Crystal & Symmetry & Theory & Result \\
\hline
monoclinic CaCdSb$_2$ (calcium cadmium antimonide) & P2$_1$/m, no. 11 & r²SCAN+rVV10 & crystal density 6.04 g/cc; crystal binding energy relative to isolated atoms 2.91 eV/atom; DOS at the Fermi level 0.095 per eV per atom \\
příbramite (CuSbSe$_2$) & Pnma, no. 62 & r²SCAN+D4 & crystal density 6.06 g/cc; E$_{compound}$ − E$_{competing}$ phases 85 meV per atom \\